Simulation summary

Calculations on AlAsPTl [P-4m2, #115] with DFT (LDA) (remark: doubtful: it includes the strain energy of another functional's geometry) yield a heat of formation of -0.15 eV per atom.

Calculations on AlNi2 [Fd-3m, #227] with DFT-PBEsol yield a heat of formation of -0.29 eV per atom.

With LAK, we obtain for Ca3ClI2In3S3 [Cm, #8] (remark: doubtful: it includes the strain energy of another functional's geometry) a heat of formation of -1.63 eV per atom.

With DFT (LDA), we obtain for ReSSe3W [Pmn2_1, #31] (remark: doubtful: it includes the strain energy of another functional's geometry) a heat of formation of -0.48 eV per atom.